DFT results

wolframite-type GaTaO4 (P2/c, #13), Ag_Ga center, 1-in-4 replacement / GGA-PBEsol / substitution energy 5.88 eV
LiLa2SbO6 (P21/c), (010) surface, 8.6 Å film / HSE / mean nearest-neighbour (NN) spacing 2.021 Å / slab thickness between the outermost nuclei 7.799 Å / closest atom–atom distance 1.912 Å
rhombohedral CaTl2PbBr6 (R3, #146) / GGA-PBEsol / formation enthalpy -1.31 eV/atom
Sc3TlB (Pm-3m) / HSE / D(E) averaged from about 0.4 eV below to about 0.4 eV above EF 0.640 states/eV per atom
MgSn3 (I4/mmm), neutral Mg vacancy, 32-atom cell, Mg-rich / r2SCAN+SOC (remark: doubtful) / defect formation energy 0.36 eV
hexagonal TaNbW2S8 (P-6m2, #187) / optB88-vdW / D(E) averaged from about 0.4 eV below to about 0.4 eV above EF 0.361 states/eV per atom
(0 0 1) orthorhombic CsLiCu2Br4 surface (I222, #23), thickness t = 13.5 Å / HSE / calculated direct gap Eg,dir 3.883 eV
cubic AgCu4Bi (F-43m, #216), Ni_Cu center, 1-in-16 replacement / r²SCAN / substitution energy 0.22 eV
(1 0 0) orthorhombic NbRu5 surface (Cmmm, #65), thickness t = 3.8 Å / r²SCAN / mean nearest-neighbour (NN) spacing 2.485 Å / slab thickness between the outermost nuclei 2.501 Å / closest atom–atom distance 2.464 Å
(1 0 0) orthorhombic Sc3As2Se surface (Immm, #71), thickness t = 7.6 Å / PET-OMat-S (machine-learned potential) / surface energy γ 1.17 J/m2
(11-20) rhombohedral YNiCuZn surface (R3m, #160), thickness t = 6.2 Å / GGA-PBEsol / D(E) averaged from about 0.2 eV below to about 0.2 eV above EF 0.515 states/eV per atom
hexagonal ordered Hg0.5Zn0.5Te (P6_3mc, #186), Ga_Zn center, 1-in-8 replacement / r²SCAN / lattice parameter a 4.506 Å / ΔV/V (per-atom volumes) 1.216 %
trigonal VMo2CrN4 (P3m1, #156), neutral vanadium-on-molybdenum antisite defect (site 1 of 2), relative to the pure elements, supercell of 32 atoms / MACE-MPA-0 (machine-learned potential) / defect formation energy -0.99 eV
Ti4MnAu3 (P4/mmm), Zr substituting for Ti (13-fold site), 6.25% Zr / r²SCAN / lattice parameter a 2.994 Å / c-axis length 14.44 Å / ⟨dNN⟩ (dopant site, 13-fold coordination) 2.853 Å / ΔV/V (per-atom volumes) 1.401 %
monoclinic VP4 (C2/c, #15) / GGA-PBEsol / formation enthalpy -0.43 eV/atom
MgSc2Zn (P4mm), Al substituting for Zn, 1 in 8 / HISS / D(E) averaged from about 0.4 eV below to about 0.4 eV above EF 0.553 states/eV per atom
(1 1 0) orthorhombic LaTaO4 surface, thickness t = 3.8 Å / GGA-PBEsol / surface energy γ 0.75 J/m2
Ni3Ga2Al (P-3m1) / GGA-PBEsol / formation enthalpy -0.50 eV/atom
tetragonal Cs2CuAuI6 (I4/mmm, #139), neutral V_I center (6-fold site), 30 atoms/cell / r²SCAN / average displacement of first-nearest-neighbor atoms away from the defect site 0.106 Å / displacement d_max of the most displaced host atom 0.387 Å
orthorhombic Cu2ZnSnSe2Te2 (Fmm2, #42) / HSE (remark: doubtful) / calculated energy gap 0.30 eV
La2Sc, film with its surfaces parallel to the (110) planes, approx. thickness 10 Å, Y instead of the outermost La / HISS / D(E) averaged from about 0.2 eV below to about 0.2 eV above EF 1.288 states/eV per atom
Cu9Co2Sb (P-3m1) / GGA-PBEsol (remark: not the ground state) / spin polarization near EF -51.35 % / maximum atom-resolved spin moment 1.081 μ_B
monoclinic HfZn3Al2Ga (C2/m, #12) / SevenNet-0 (machine-learned potential) / V/N 18.3 Å^3/atom
tetragonal Mg5Pd4Ni (P4/mmm, #123), Co_Pd center (next to 8 Mg, 1 Ni and 5 Pd), 1-in-16 replacement / r2SCAN+rVV10 (remark: doubtful: it includes the strain energy of another functional's geometry) / substitution energy 2.18 eV